Computed values

Pd8Sn2S (Immm) by r2SCAN -> states at the Fermi level 0.31 per eV per atom
La3MnAl3Si2 (P-62m) by r2SCAN -> states at the Fermi level 0.39 per eV per atom
CaMg2Ga10 (Fmmm) by r2SCAN -> states at the Fermi level 0.37 per eV per atom
Ba4AgAuO (Cmcm) by r2SCAN -> states at the Fermi level 0.64 per eV per atom
Y3SiO (Pnma) by r2SCAN -> states at the Fermi level 0.29 per eV per atom
V3Cr3Si2 (R32) by r2SCAN -> states at the Fermi level 0.43 per eV per atom
HfZr2Ru5B2 (P4/mbm) by r2SCAN -> states at the Fermi level 0.54 per eV per atom
Nb2VFe (P4/mmm) by r2SCAN -> states at the Fermi level 0.88 per eV per atom
Sc6Sb5Se (C2/m) by r2SCAN -> states at the Fermi level 0.23 per eV per atom
NiRhGa2 (P4/mmm) by r2SCAN -> states at the Fermi level 0.48 per eV per atom
PtV3O9 (C2/c) by r2SCAN -> states at the Fermi level 0.16 per eV per atom
GaTi4Te8 (F-43m) by r²SCAN+rVV10 -> states at the Fermi level 0.14 per eV per atom